Computed values

CHCHCCHCHCHC* → CCHCHCHC* + C2H2* on Rh(100); rev-vdW-DF2 (remark: this method missed its lab check); intrinsic activation energy of the surface step, from the adsorbed reactant 1.15 eV
SiH3CH3 adsorbed on Si-terminated CoSi2(111) precovered with 2.7 Me-amd per nm², 1.49 nm² cell, Me-amd: N,N'-dimethylacetamidinate; r2SCAN+rVV10//rev-vdW-DF2 (remark: the same calculation in rev-vdW-DF2 missed its lab check on clean surfaces; the layer rearranges into a lower form than its reference; the layer has a lower arrangement that the search missed; the clean surface's cell may differ in width); ΔΔE_ads vs. clean surface (positive = weaker binding) -0.20 eV